Calculated properties

Crystal; Space group; Method; Result
Zn2TiGeO6; R3; r2SCAN meta-GGA; lowest optical phonon at the zone centre (negative if imaginary) 109.5 cm⁻¹
tetragonal MoNi2Zn; #123; HSE06 hybrid DFT; elastic Debye temperature 471.1 K
orthorhombic InGa6P7; #44; DFT (PBEsol); energy of formation -0.37 eV per atom
monoclinic Rb4HFBr2; #10; DFT (PBEsol); computed band gap 3.64 eV